Formula; Symmetry; System; Functional; Remark; Onsite force constant Φ_ii of the lead atom along any direction [eV/Å²]
3C-SiC; F-43m; Pb on C's site, charge +3, 3 unpaired electrons; HSE06; "its small supercell probably lowers the symmetry; from a small supercell, whose images affect the defect strongly"; 17.2